When a largely disordered Sr gate on a-HfSiO4, with 7 O/nm² at the interface is calculated with r2SCAN (remark: a learned potential made the glass; this method failed its lab check), the EWF is 3.532 eV.